With PET-OMat-S (machine-learned potential), we obtain for BaTiMnAs2O [Pmmm, no. 47] a highest zone-centre vibration of the computed cell of 444.1 cm⁻¹.

Calculations on NaBHfO4 [I-4] with hybrid DFT (HSE06) yield a mean electron effective mass of 0.58 electron masses.

With DFT (r2SCAN), we obtain for MgZnCdSe3 [P21, no. 4] a mean electronic relative permittivity of 5.498 and a long-wavelength refractive index (mean over directions) of 2.345.

Calculations on Sc3Pd2Au [P4/mmm] with DFT (PBEsol) yield a resistivity at 300 K of 22 μΩ cm.

With LAK, we obtain for RbCsMgBrCl3 [I4mm, no. 107] (+3% biaxial strain parallel to (001), zero out-of-plane strain) an energy relative to the unstrained cell of 8.686 meV/atom and a mean in-plane stress, positive in tension of 1.465 GPa.

With DFT (r2SCAN), we obtain for Sc3Mn2Zn [P4/mmm, no. 123] (remark: doubtful) an elastic constant C44 of 60.07 GPa, a Poisson's ratio (Hill average) of 0.235, a longitudinal speed of sound in a polycrystal of 5.251 km/s, a transverse speed of sound in a polycrystal of 3.090 km/s and an elastic Debye temperature of 381.0 K.

With hybrid DFT (HSE06), we obtain for CoRu3Sn8 [P422, no. 89] a calculated band gap of 0.0 eV.

With GFN1-xTB (tight binding), we obtain for Ti2Ge5C7 [R3m, no. 160] a hole mass (harmonic mean over directions) of 0.820 m_e.

With hybrid DFT (HSE06), we obtain for β-W (uniaxially strained by +1% along [110]) a density of states within about 0.2 eV of the Fermi level of 0.261 states/eV per atom, an energy relative to the unstrained cell of 1.569 meV/atom and a uniaxial stress, positive in tension of 3.203 GPa.

With PET-OMat-S (machine-learned potential), we obtain for Ga3AlP2As2 [Amm2] a volume of 22 Å³ per atom.

With hybrid DFT (HSE06), we obtain for In2GaAlAs3P [Cm, no. 8] ((001) in-plane biaxial strain of -1%) a longest distance from In to its first shell of neighbours of 2.652 Å and a strain normal to the (001) plane of 0.803 %.

With DFT (PBEsol), we obtain for Sc2InAl2N5 [R-3m] (-1.2% biaxial strain in the (0001) plane) a volume of 10 Å³ per atom.